Calculated properties

Task: estimate the r2SCAN+rVV10 result for a neutral Ba vacancy (V_Ba) (8-fold site) in barium thiosilicate in P2_1/m, no. 11 (supercell of 28 atoms).
Answer: net spin magnetisation per cell 2 Bohr magnetons and max. atomic spin moment m_s 0.188 Bohr magnetons